compound & symmetry & case & theory & work function φ [eV] \\
\hline
TiNiGeSi & Pmn21 & (100) surface, 7.7 Å film & BLYP & 3.80 \\
tetragonal TiNbC2(110) surface & P4/mmm & t_film = 4.4 Å & GGA-PBEsol & 3.67 \\
orthorhombic TiTaAl2(110) surface & Pmmm & t_film = 9.3 Å & GGA-PBE & 4.49 \\
CoSi2 & - & (110) film, approximately 10 Å thick, with W on the outermost Co sites & WC & 4.93 \\
monoclinic ordered Hf0.5Ti0.5SSe & Pm & sheet, 2 ML & PBE+D3(BJ) & 5.50 \\
MnFeB2 & - & (100) film, around 7 Å in thickness, indices relative to the ordered structure's axes & GGA-PBEsol & 4.84 \\
alpha-Ta2C(11-20) surface & - & t_film = 4.6 Å & GGA-PBE & 3.68 \\
LaCuAl3 & - & (100) film, about 8 Å thick, with Ni for the outermost Cu & LDA & 3.97 \\